First-principles data

HSE06 + spin-orbit coupling gives the Ga0.3125In0.6875As/Al0.6875Ga0.3125As0.3125Sb0.6875 heterojunction on InAs0.4375P0.5625(110) a ΔEc (Al0.6875Ga0.3125As0.3125Sb0.6875 relative to Ga0.3125In0.6875As) of 1.226 eV, a ΔEv (Ga0.3125In0.6875As relative to Al0.6875Ga0.3125As0.3125Sb0.6875) of -0.220 eV, a theoretical band gap Eg of Ga0.3125In0.6875As of 0.412 eV and a theoretical band gap Eg of Al0.6875Ga0.3125As0.3125Sb0.6875 of 1.418 eV.